DFT results

| formula | space group | functional | formation energy per atom [eV/atom] |
|---|---|---|---|
| rhombohedral Co3NiMgO8 | R-3m | r2SCAN+U | -1.28 |
| tetragonal AlMnIr2 | P4/mmm | DFT (r2SCAN) | -0.75 |
| Gd3ZnAlS7 | P63 | DFT (r2SCAN) | -1.88 |
| monoclinic TlKGeS3 | C2/m | r2SCAN+rVV10 | -0.81 |
| rhombohedral SnY2I2 | R-3m | r2SCAN+rVV10 | -1.32 |
| hexagonal Y5As3 | P63/mcm | DFT (r2SCAN) | -1.26 |
| tetragonal Pd5CoP | P4/mmm | DFT (r2SCAN) | -0.30 |
| orthorhombic Sn2AlMg3 | Cmmm | DFT (r2SCAN) | -0.05 |
| rhombohedral Tl2SrPo2 | R-3m | r2SCAN+rVV10 | -0.83 |
| tetragonal TiCu2Tl2S4 | P42/mcm | DFT (r2SCAN) | -0.83 |
| monoclinic RbCs2As2 | C2/c | r2SCAN+rVV10 | -0.52 |
| monoclinic Sc6PtSe3S2 | C2/m | DFT (r2SCAN) | -1.81 |
| monoclinic GaZr4Ge3 | Pm | DFT (r2SCAN) | -0.86 |
| hexagonal CuCeSi | P63/mmc | DFT (r2SCAN) | -0.64 |
| tetragonal Y8Ge5Se | I-4 | DFT (r2SCAN) | -1.10 |
| orthorhombic Cu13Ni3 | Amm2 | DFT (r2SCAN) | 0.03 |
| monoclinic Al2InPd8 | C2/m | DFT (r2SCAN) | -0.62 |
| orthorhombic AuRb4Cl3 | Cmmm | r2SCAN+rVV10 | -1.74 |
| Au6Al2Sn | C2/m | DFT (r2SCAN) | -0.20 |
| orthorhombic Ga6Fe6Tm | Immm | DFT (r2SCAN) | -0.28 |
| C14H18N2O5 | P-1 | r2SCAN+rVV10 | -0.36 |
| triclinic Fe4O5F3 | P1 | r2SCAN+U | -1.87 |
| orthorhombic AcSbO2Se | Cmcm | DFT (r2SCAN) | -2.27 |
| ScCo5Al4 | P4/mmm | DFT (r2SCAN) | -0.45 |